DFT results

antiperovskite AuORb3 | PBEsol | minimum optical phonon frequency ω_min at the Γ point (imaginary modes negative) 27.40 cm^-1
cristobalite-type BO4P (space group No. 82) | PBEsol | minimum optical phonon frequency ω_min at the Γ point (imaginary modes negative) 225.3 cm^-1 | mean κ_lat (T = 300 K) 47.40 W/m·K | in-plane (⊥ c) lattice thermal conductivity at 300 K 49.70 W/m·K | c-axis lattice thermal conductivity at 300 K 42.80 W/m·K | κ_l,avg (300 K, no isotope scattering) 47.61 W/m·K